First-principles data

With r²SCAN, we obtain for SiCH2 [P3m1] a bulk modulus B of 44 GPa.
With r²SCAN, we obtain for hexagonal Ca₂BaH₆ [P6̄2m] a bulk modulus B of 41 GPa.
Calculations on triclinic Al₂Si₂B₂O₁₀N₂PH [P1] with r²SCAN yield a bulk modulus B of 46 GPa.
Calculations on Cu2Mn4TeSe6S [R-3m] with r²SCAN yield a bulk modulus B of 70 GPa.
With r²SCAN, we obtain for Mg2PN3 [P42/mnm] a bulk modulus B of 150 GPa.
Calculations on CaTi4O6 [Cmcm] with r²SCAN yield a bulk modulus B of 193 GPa.
With r²SCAN, we obtain for triclinic Mo₆LiNa₃Se₈ [P1̄] a bulk modulus B of 48 GPa.
Calculations on B2 rhodium aluminide with r²SCAN yield a bulk modulus B of 216 GPa.